DFT results

According to r2SCAN, Mg$_3$NbCo$_8$ in P3m1 has a niobium 4d density of states at the Fermi energy per eV per niobium atom of 1.08 and a cobalt 3d density of states at the Fermi energy per eV per cobalt atom of 0.98.
At the r2SCAN level, In2GaSn3 in Cmmm shows an indium 5s density of states at the Fermi energy per eV per indium atom of 0.14, an indium 5p density of states at the Fermi energy per eV per indium atom of 0.28, a gallium 4s density of states at the Fermi energy per eV per gallium atom of 0.11, a gallium 4p density of states at the Fermi energy per eV per gallium atom of 0.29, a tin 5s density of states at the Fermi energy per eV per tin atom of 0.077 and a tin 5p density of states at the Fermi energy per eV per tin atom of 0.45.
At the r2SCAN level, ZrRh$_2$Ag in P4/mmm shows a zirconium 4d density of states at the Fermi energy per eV per zirconium atom of 0.38, a rhodium 4d density of states at the Fermi energy per eV per rhodium atom of 1.07 and a silver 4d density of states at the Fermi energy per eV per silver atom of 0.22.
At the r2SCAN level, Sc$_2$ZrGa$_4$ in Immm shows a scandium 3d density of states at the Fermi energy per eV per scandium atom of 0.92, a zirconium 4d density of states at the Fermi energy per eV per zirconium atom of 0.76, a gallium 4s density of states at the Fermi energy per eV per gallium atom of 0.013 and a gallium 4p density of states at the Fermi energy per eV per gallium atom of 0.20.
According to r2SCAN, Ti$_4$C$_2$AsS in P$\bar{6}$m2 has a titanium 3d density of states at the Fermi energy per eV per titanium atom of 0.67, a carbon 2p density of states at the Fermi energy per eV per carbon atom of 0.057, an arsenic 4s density of states at the Fermi energy per eV per arsenic atom of 0.012, an arsenic 4p density of states at the Fermi energy per eV per arsenic atom of 0.33 and a sulfur 3p density of states at the Fermi energy per eV per sulfur atom of 0.055.
According to r2SCAN+rVV10, Bi2In2Te5 in P-3m1 has a bismuth 6s density of states at the Fermi energy per eV per bismuth atom of 0.015, a bismuth 6p density of states at the Fermi energy per eV per bismuth atom of 0.58, an indium 5s density of states at the Fermi energy per eV per indium atom of 0.33, an indium 5p density of states at the Fermi energy per eV per indium atom of 0.25, a tellurium 5s density of states at the Fermi energy per eV per tellurium atom of 0.025 and a tellurium 5p density of states at the Fermi energy per eV per tellurium atom of 0.30.
According to r2SCAN, CaSn$_5$ in P6/mmm has a calcium 3d density of states at the Fermi energy per eV per calcium atom of 0.27, a tin 5s density of states at the Fermi energy per eV per tin atom of 0.075 and a tin 5p density of states at the Fermi energy per eV per tin atom of 0.37.
According to r2SCAN+rVV10, Ba2ScGeS5 in Cmc21 has a barium 5d density of states at the Fermi energy per eV per barium atom of 0.008, a scandium 3d density of states at the Fermi energy per eV per scandium atom of 0.043, a germanium 4s density of states at the Fermi energy per eV per germanium atom of 0.10, a germanium 4p density of states at the Fermi energy per eV per germanium atom of 0.049 and a sulfur 3p density of states at the Fermi energy per eV per sulfur atom of 0.026.
At the r2SCAN level, LaCo$_3$Cu$_2$ in P6/mmm shows a lanthanum 5d density of states at the Fermi energy per eV per lanthanum atom of 0.41, a lanthanum 4f density of states at the Fermi energy per eV per lanthanum atom of 0.047, a cobalt 3d density of states at the Fermi energy per eV per cobalt atom of 0.33 and a copper 3d density of states at the Fermi energy per eV per copper atom of 0.045.
At the r2SCAN level, CoNi$_5$Zn$_4$ in P4/mmm shows a cobalt 3d density of states at the Fermi energy per eV per cobalt atom of 0.84, a nickel 3d density of states at the Fermi energy per eV per nickel atom of 0.46 and a zinc 3d density of states at the Fermi energy per eV per zinc atom of 0.010.
According to r2SCAN, Zn3Ga2Sn in C2/m has a zinc 3d density of states at the Fermi energy per eV per zinc atom of 0.010, a gallium 4s density of states at the Fermi energy per eV per gallium atom of 0.095, a gallium 4p density of states at the Fermi energy per eV per gallium atom of 0.36, a tin 5s density of states at the Fermi energy per eV per tin atom of 0.087 and a tin 5p density of states at the Fermi energy per eV per tin atom of 0.45.
At the r2SCAN+U level, strontium yttrium manganese oxide (Sr3YMn2O8) in Amm2 shows a strontium 4d density of states at the Fermi energy per eV per strontium atom of 0.003, an yttrium 4d density of states at the Fermi energy per eV per yttrium atom of 0.006, a manganese 3d density of states at the Fermi energy per eV per manganese atom of 0.19 and an oxygen 2p density of states at the Fermi energy per eV per oxygen atom of 0.033.